Compound & Symmetry & System & Method & Remark & Result & lab value \\
\hline
hcp Al & P63/mmc & +1.6% uniaxial strain along [0001], other dimensions held & HSE06 & doubtful: the k-mesh, or the interpolation on it, may be too coarse & average DOS within approximately ±0.2 eV of the Fermi level 0.382 states/eV per atom & - \\
TiFe2Co2Au & #44 & under biaxial strain of +2% in the (001) plane & EAM (force field) & without LO-TO splitting & highest Γ-point phonon frequency 404 cm-1 & - \\
ZrRuNiGa & F-43m & - & r2SCAN & - & atomic volume 15 Å³/atom & - \\
SrSn2As2 & #166 & - & r2SCAN & - & theoretical electronic band gap 0.0 eV & - \\
RuAgBi2O6 & #146 & - & WC & - & magnetic moment 0.1 μ_B/atom & - \\
MgAs2O6 & #162 & - & HSE06 & without LO-TO splitting & highest Γ-point phonon frequency 770 cm-1 & - \\
silicon diselenide & #122 & at 6 GPa & PET-OMAD-S (machine-learned potential) & - & softest optical mode frequency at q = 0 (negative if unstable) 85.05 cm-1; lattice thermal conductivity (κ_xx + κ_yy + κ_zz)/3 at 300 K 5.988 W/(m·K); lattice thermal conductivity perpendicular to the c axis at 300 K 5.247 W/(m·K); lattice thermal conductivity parallel to c (300 K) 7.470 W/(m·K); isotropic average of the lattice thermal conductivity tensor at 300 K in the absence of isotopic disorder 6.368 W/(m·K) & - \\
1T-silicon ditelluride & - & lattice fixed to that of AsTe2 & HSEsol+SOC & doubtful & mean carrier speed at the Fermi energy 6.962 10⁵ m/s & - \\
RbK3Po2 & P-4m2 & - & r2SCAN & - & frequency of the highest optical mode at Γ in the computed cell 123.2 cm-1; mixing enthalpy with respect to Fm-3m K2Po and Fm-3m Rb2Po 4.599 meV atom⁻¹ & - \\
cadmium bromide & #156 & - & r²SCAN+D3(BJ) & - & softest optical mode frequency at q = 0 (negative if unstable) 15.55 cm-1 & - \\
L12 Fe3Pt & - & under biaxial strain of -1.2% in the (110) plane & PBEsol+DMFT & - & largest paramagnetic-state d-shell local moment at long times 2.291 μB; largest equal-time local magnetic moment of any d shell 2.653 μB & - \\
ZrTaSn2S4Se4 & #12 & - & r2SCAN & doubtful: it includes the strain energy of another functional's geometry & mixing enthalpy with respect to P-3m1 ZrSnS2Se2 and P-3m1 TaSnS2Se2 1.610 meV atom⁻¹ & - \\
CaAlLaGa & F-43m & - & HSE06 & - & average DOS within approximately ±0.2 eV of the Fermi level 0.607 states/eV per atom; mean carrier speed at the Fermi energy 5.926 10⁵ m/s & - \\
La2CoSn & #160 & under biaxial strain of -0.8% in the (11-20) plane & r2SCAN & - & atomic volume 25 Å³/atom & - \\
SrPt2Cu3 & #191 & - & r2SCAN & - & softest optical mode frequency at q = 0 (negative if unstable) 71.99 cm-1 & - \\
theta-alumina & - & - & DD-RSH-CAM+SOC & - & theoretical minimum direct energy gap 9.165 eV & Al2O3 (α, R-3c): band gap = 8.8 eV (300 K) \\
Ga2AlBN4 & P-42m & - & TASK & - & electron effective mass 0.30 m_e & - \\
RbCs2OCl & #127 & - & PBEsol & - & Hill shear modulus 6.36 GPa; polycrystalline Young's modulus (Hill) 17.09 GPa; C11 21.08 GPa; C12 15.08 GPa; C13 13.89 GPa; C33 39.96 GPa & - \\
Rb2NaCe3S6 & C2/m & - & PBEsol & - & frequency of the highest optical mode at Γ in the computed cell 246.3 cm-1; maximum atom-resolved spin moment 0.895 μB; mixing enthalpy with respect to R-3m RbCeS2 and R-3m NaCeS2 24.50 meV atom⁻¹ & - \\
AlN & Fm-3m & - & MEAM (force field) & - & energy relative to wurtzite 66.22 meV atom⁻¹ & - \\
KInC2O6 & R-3 & +0.8% biaxial strain in the (0001) plane & LDA & - & strain-induced change in total energy 0.472 meV atom⁻¹; average in-plane stress (σ_xx + σ_yy)/2 (tensile > 0) 0.893 GPa & - \\
HfCuIn & #194 & - & HSE06 & doubtful: it includes the strain energy of another functional's geometry & E_form -0.2 eV per atom & - \\
Be2CuAlTe4 & #121 & - & HSE06 & - & theoretical minimum direct energy gap 2.477 eV; hole effective mass m_h* harmonically averaged over directions 0.302 m_e & - \\
ZnIn2S2Se2 & #1 & - & rSCAN & doubtful: it includes the strain energy of another functional's geometry & E_form -0.8 eV per atom & - \\
lithium sodium sulfate & #82 & lattice fixed to that of NaLiSeO4 & HSE06 & - & nearest-neighbor distance averaged over all atoms 1.698 Å; average distance from the S site to its 4 nearest neighbors 1.480 Å & - \\
Na2LiTlI4 & #65 & - & PET-MAD-S 1.6+D3(BJ) (machine-learned potential) & - & atomic volume 33 Å³/atom & - \\
MgHg2Zn3Te6 & #156 & - & HSE06 & - & softest optical mode frequency at q = 0 (negative if unstable) 18.11 cm-1 & - \\
silver copper sulfide & #194 & - & LDA & - & E_form -0.1 eV per atom & - \\
K4Pt2Se3S & #5 & - & r²SCAN+SOC & - & atomic volume 26 Å³/atom & - \\
InGaN2 & #115 & at 20 GPa & GFN1-xTB (tight binding) & - & atomic volume 13 Å³/atom & - \\
AgHgInS3 & Cm & - & r2SCAN & - & crystal density 5.722 g/cm³; nearest-neighbor distance averaged over all atoms 2.487 Å; lattice constant a 13.72 Å; length of lattice vector b 4.099 Å; c-axis lattice parameter 5.929 Å; lattice parameter β (conventional cell) 115.3 deg & - \\
NaAgCdGeSe4 & #82 & +1% axial strain along [100] at fixed cross-section & GW (G0W0@HSE06) & - & theoretical electronic band gap 2.2 eV & - \\